Simulation summary

Within r2SCAN+rVV10, Ca2YbSbBr3 (P4/mmm) is found to have an electric field gradient Vzz at Ca of -4.54 ×10²¹ V/m², an EFG asymmetry (Ca) of 0.01, an absolute value of the nuclear quadrupole coupling constant of calcium of 4.48 MHz, a Ca NQR frequency ν_NQR (highest line) of 0.960 MHz, an electric field gradient Vzz at Sb of 0.125 ×10²¹ V/m² and an EFG asymmetry (Sb) of 0.00.